DFT results

tetragonal BaMgAlSi2 in I-4m2 was studied in DFT (r2SCAN), where its unscreened free-electron (Drude) plasma energy equals 4.15 eV, its smallest eigenvalue of the unscreened plasma frequency tensor equals 3.08 eV, its lowest plasmon energy equals 12.47 eV, its solar absorptance α_s (opaque) equals 50 %, its visible transmittance T_vis at a film thickness of 10 nm equals 26 % and its spectral width of the hyperbolic regime equals 0.00 eV.
Within DFT (r2SCAN), tetragonal Ba2RhZn3Sn4 in P-4m2 is found to have an unscreened free-electron (Drude) plasma energy of 4.35 eV, a smallest eigenvalue of the unscreened plasma frequency tensor of 2.41 eV, a lowest plasmon energy of 11.28 eV, a plasmonic figure of merit −ε′/ε″ at 633 nm of 0.31, a solar absorptance α_s (opaque) of 40 % and a visible transmittance T_vis at a film thickness of 10 nm of 30 %.